Calculated properties

Q: What does r2SCAN meta-GGA give for trigonal barium magnesium phosphide BaMg2P2 [P-3m1]?
A: The ρ is 3.28 g/cm³, the decomposition energy ΔEd (compound minus competing phases) is -116 meV atom⁻¹ and the cohesive energy is 3.58 eV per atom.

As measured, RhSi (cubic, P213) has a density of 8.513 g/cm³.
Q: What does r2SCAN meta-GGA give for monoclinic rhodium silicide RhSi [P21/c]?
A: The ρ is 8.24 g/cm³, the decomposition energy ΔEd (compound minus competing phases) is 24 meV atom⁻¹, the cohesive energy is 5.88 eV per atom and the N(EF) is 0.07 per eV per atom.

Q: What does r2SCAN meta-GGA give for hexagonal gadolinium copper germanide GdCuGe [P63/mmc]?
A: The ρ is 8.29 g/cm³, the decomposition energy ΔEd (compound minus competing phases) is -63 meV atom⁻¹, the cohesive energy is 4.65 eV per atom and the N(EF) is 0.23 per eV per atom.

Q: What does r2SCAN meta-GGA give for CsCl-type MgRh?
A: The ρ is 7.16 g/cm³, the decomposition energy ΔEd (compound minus competing phases) is -60 meV atom⁻¹, the cohesive energy is 4.04 eV per atom and the N(EF) is 0.45 per eV per atom.